- monoclinic AsInS [P21/m, monoclinic]: DFT-PBEsol ΔH_f -0.34 eV per atom
- hexagonal HfN [P63/mmc, hexagonal]: WC ΔH_f -2.12 eV per atom; vs observed: HfN (cubic, Fm-3m): formation enthalpy -1.913 eV/atom